Simulation summary

compound, space group, case, theory, "S (AMSET, n_e = 10¹⁹ cm⁻³, T = 900 K) [uV/K]", maximum n-type power factor at 900 K (AMSET) [μW/(cm K²)], "n-type PF_max at 900 K (AMSET, best axis) [μW/(cm K²)]", "thermoelectric power factor (PF) anisotropy ratio, best/worst axis, with electron doping optimised for the best axis (AMSET, T = 900 K)", peak dimensionless figure of merit for electron carriers at 900 K with an assumed phonon thermal conductivity κ_ph
beta′-molybdenum trioxide, "P2₁/c, no. 14", "temperature: 900, bands: hse06, carriers: electrons, doping: 19", "AMSET without the carriers' screening of phonons (r²SCAN's bands fitted to HSE06's, with spin-orbit coupling)", -464, 7.1, 14.9, 4.8, 0.46